Calculated properties

- hexagonal BN(0001)/cubic InAs(111)A interface, lattice match 2: r2SCAN+rVV10 work of separation 0.366 J/m², shortest distance across 3.29 Å, interface dipole -0.525 eV